Calculated properties

crystal	symmetry	theory	result
O5V2	Cmcm, #63	r2SCAN+rVV10	electron density-of-states effective mass 0.93 mₑ; lightest principal electron mass 0.26 mₑ; energy separation to the next conduction band at the CBM 0.17 eV; DOS effective mass md* for holes 6.31 mₑ; minimum eigenvalue of the hole effective-mass tensor 1.15 mₑ; separation ΔE between the top valence band and the next lower band at the hole band edge 0.03 eV
Li2NaSb3Zn3	P3m1, #156	r²SCAN	electron density-of-states effective mass 0.52 mₑ; lightest principal electron mass 0.14 mₑ; maximum directional electron effective mass 0.17 mₑ; energy separation to the next conduction band at the CBM 0.54 eV; DOS effective mass md* for holes 1.07 mₑ; minimum eigenvalue of the hole effective-mass tensor 0.23 mₑ
CsAgPdCl6	F-43m	r²SCAN	electron density-of-states effective mass 0.873 mₑ; lightest principal electron mass 0.374 mₑ; maximum directional electron effective mass 0.374 mₑ; energy separation to the next conduction band at the CBM 2.03 eV; DOS effective mass md* for holes 5.373 mₑ; minimum eigenvalue of the hole effective-mass tensor 0.587 mₑ
O3SbTl	P-31c, #163	r²SCAN	electron density-of-states effective mass 1.34 mₑ; lightest principal electron mass 0.91 mₑ; maximum directional electron effective mass 4.55 mₑ; energy separation to the next conduction band at the CBM 0.10 eV; DOS effective mass md* for holes 0.96 mₑ; minimum eigenvalue of the hole effective-mass tensor 0.51 mₑ
ZrBr2	R3m	r²SCAN	electron density-of-states effective mass 2.22 mₑ; lightest principal electron mass 0.66 mₑ; maximum directional electron effective mass 0.70 mₑ; energy separation to the next conduction band at the CBM 1.19 eV; DOS effective mass md* for holes 3.13 mₑ; minimum eigenvalue of the hole effective-mass tensor 0.46 mₑ
AgS2Y	R-3m, #166	r²SCAN	electron density-of-states effective mass 2.83 mₑ; lightest principal electron mass 0.89 mₑ; maximum directional electron effective mass 2.65 mₑ; energy separation to the next conduction band at the CBM 1.28 eV; DOS effective mass md* for holes 4.41 mₑ; minimum eigenvalue of the hole effective-mass tensor 0.56 mₑ
Ag2I2TeZn	P3m1, #156	r2SCAN+rVV10	electron density-of-states effective mass 0.17 mₑ; lightest principal electron mass 0.15 mₑ; maximum directional electron effective mass 0.27 mₑ; energy separation to the next conduction band at the CBM 0.43 eV; DOS effective mass md* for holes 1.96 mₑ; minimum eigenvalue of the hole effective-mass tensor 0.78 mₑ
In2O9Si3Zr	P6_3/m, #176	r²SCAN	electron density-of-states effective mass 2.83 mₑ; lightest principal electron mass 0.40 mₑ; maximum directional electron effective mass 5.24 mₑ; energy separation to the next conduction band at the CBM 0.53 eV; DOS effective mass md* for holes 1.45 mₑ; minimum eigenvalue of the hole effective-mass tensor 1.16 mₑ